DFT results

Calculations on Sc6PSe3S2 (#12) with r2SCAN meta-GGA yield a second-order elastic constant C44 of 72.3 GPa, a second-order elastic constant C55 of 72.6 GPa, a second-order elastic constant C66 of 55.2 GPa, a second-order elastic constant C15 of -22.8 GPa, a second-order elastic constant C25 of 22.6 GPa and a second-order elastic constant C35 of -0.1 GPa.

With r2SCAN meta-GGA, we obtain for YbOSe (P4/nmm) a closest Yb–O contact distance of 2.22 Å and a closest Yb–Se contact distance of 2.81 Å.

With r2SCAN meta-GGA, we obtain for Suzuki phase Li6MgBr8 an average Bader volume of Li of 3.9 Å3, an average Bader volume of Mg of 5.8 Å3 and an average Bader volume of Br of 37.6 Å3.

Calculations on monoclinic Li3In2(PO4)3 with r2SCAN meta-GGA yield a closest P–O contact distance of 1.51 Å, a closest Li–O contact distance of 1.93 Å and a closest In–O contact distance of 2.05 Å.

Calculations on Rb4U3NpO12 (I4/mmm) with r2SCAN+U yield a cell volume per atom of 16.3 A^3/atom.

With r2SCAN meta-GGA, we obtain for Cr3MnNi12 (#123) an average partial charge on chromium by Bader partitioning of 0.84 e, an average partial charge on manganese by Bader partitioning of 0.68 e and an average partial charge on nickel by Bader partitioning of -0.27 e.

With r2SCAN+rVV10, we obtain for LaO (Fddd) a cell volume per atom of 25.0 A^3/atom.

With r2SCAN meta-GGA, we obtain for SrAgAu2In (#119) an interband contribution to ε_2 at 0.5 eV of 68, an interband contribution to ε_2 at 0.75 eV of 50, an interband contribution to ε_2 at 1 eV of 33, an interband contribution to ε_2 at 1.25 eV of 21, an interband contribution to ε_2 at 1.5 eV of 20 and an interband contribution to ε_2 at 2 eV of 9.8.

With r2SCAN meta-GGA, we obtain for Ba2Rh5Si4 (Fmmm) an interband contribution to ε_2 at 0.5 eV of 63, an interband contribution to ε_2 at 0.75 eV of 24, an interband contribution to ε_2 at 1 eV of 17, an interband contribution to ε_2 at 1.25 eV of 18, an interband contribution to ε_2 at 1.5 eV of 18 and an interband contribution to ε_2 at 2 eV of 13.

Calculations on PtZn2 (#62) with r2SCAN meta-GGA yield a 5d-projected electron count per Pt site in the occupied bands of 9.4, a centre of gravity of the occupied Pt 5d states with respect to the Fermi energy of -3.67 eV, a 3d-projected electron count per Zn site in the occupied bands of 10 and a centre of gravity of the occupied Zn 3d states with respect to the Fermi energy of -7.72 eV.

With r2SCAN meta-GGA, we obtain for TiFeCoGe (#216) (remark: metallic, and in good metals electrons carry most of the heat) a B/G ratio of 1.70, a longitudinal elastic wave velocity (v_l) of 6.40 km/s, a S-wave velocity V_S of 3.68 km/s, a Debye sound velocity v_D of 4.08 km/s, a T_Debye of 528 K and a κ_L,min of 1.4 W/(m·K).

With r2SCAN meta-GGA, we obtain for wurtz-stannite Cu2MgSiS4 a Mg NQCC (absolute value) of 2.51 MHz, a maximum magnesium nuclear quadrupole resonance (NQR) frequency of 0.725 MHz, a V_zz(Si) of 0.198 ×10²¹ V/m² and an EFG asymmetry (Si) of 0.88.

Calculations on Y2MgAl3 (#194) with r2SCAN meta-GGA yield a CIE L* of 80, an a* (CIELAB colour) of 0.00, a colour coordinate b* of 1 and a chroma in the CIE L*a*b* colour space of 1.

With r2SCAN meta-GGA, we obtain for TiW2AlC2 (#194) a bare intraband plasma frequency ħω_p of 3.68 eV, a minimum unscreened plasma energy over polarizations of 2.73 eV, an absorptance averaged over the solar spectrum in the opaque limit of 49 %, a daylight transmittance of a 10 nm film of 26 % and a mean ε2 over 800–2500 nm (interband only, no Drude term) of 24.

With HSE06 hybrid DFT, we obtain for C10H9Cl2NO3 (#2) a computed band-gap energy of 3.10 eV.

With r2SCAN meta-GGA, we obtain for Rh3Bi2As (Cmc21) a closest Rh–As contact distance of 2.42 Å and a closest Rh–Bi contact distance of 2.73 Å.

With r2SCAN+U, we obtain for Mn8O13F3 (#1) a N(E_F) of 0.042 per eV per atom.

Calculations on Pd6AuSb2 (#12) with r2SCAN meta-GGA yield a 4d-projected electron count per Pd site in the occupied bands of 9.4, a centre of gravity of the occupied Pd 4d states with respect to the Fermi energy of -2.91 eV, a 5d-projected electron count per Au site in the occupied bands of 9.7, a centre of gravity of the occupied Au 5d states with respect to the Fermi energy of -4.31 eV, a 5s-projected electron count per Sb site in the occupied bands of 1.6 and a centre of gravity of the occupied Sb 5s states with respect to the Fermi energy of -10.18 eV.

With r2SCAN meta-GGA, we obtain for Ca3Ag3Al8 (#71) a modulus of rigidity of 46.6 GPa, a Young's modulus of elasticity of 114 GPa, a Poisson's ratio ν of 0.22, a density of 3.88 g/cc, a bulk modulus B of 68.1 GPa and an elastic anisotropy (universal index) of 0.21.

With r2SCAN meta-GGA, we obtain for Sr2CaTi3O9 (#42) a hull distance of 13 meV/atom, a cohesive energy of the solid of 6.46 eV atom⁻¹ and a density of 4.77 g/cc.

Calculations on Tl2Mg(SeO3)2 (#166) with r2SCAN shifted to the HSE06 gap yield an ordinary refractive index at 589 nm of 2.18 and a refractive index along the c axis at 589 nm of 2.12.

With r2SCAN meta-GGA, we obtain for MnCu6Zn2 (#12) an intraband plasma frequency of 5.50 eV, an RMS Fermi velocity of 6.96 ×10⁵ m/s, a ρλ of 12.1 ×10⁻¹⁶ Ω m², a lowest Drude plasma frequency of 4.33 eV, a ħω_p (max) of 6.47 eV and a ρ_0λ along the best axis of 9.41 ×10⁻¹⁶ Ω m².

With r2SCAN meta-GGA, we obtain for KNaReH9 (#62) a Na NQCC (absolute value) of 0.637 MHz, a maximum sodium nuclear quadrupole resonance (NQR) frequency of 0.324 MHz, a V_zz(Re) of -3.22 ×10²¹ V/m², an EFG asymmetry (Re) of 0.39, a Re NQCC (absolute value) of 151 MHz and a maximum rhenium nuclear quadrupole resonance (NQR) frequency of 44.0 MHz.

Calculations on Cs2Pb2Te2Se (C2/m) with r2SCAN+rVV10 yield a hull distance of 55 meV/atom, a cohesive energy of the solid of 3.05 eV atom⁻¹, a density of 5.57 g/cc and a formation energy per atom including spin-orbit coupling of -0.802 eV atom⁻¹.